Computed values

According to HSE06, Ga_{C} in Si2CN4 (silicon carbodiimide nitride) [Aea2, #41] (remark: this charge state isn't settled) has a nearest-neighbour Ga–N distance, charge state -1 of 1.69 angstrom, a Δr(Ga) from the lattice site, q = -1 of 0.09 angstrom, a nearest-neighbour Ga–N distance, charge state -3 of 1.78 angstrom and a Δr(Ga) from the lattice site, q = -3 of 1.16 angstrom.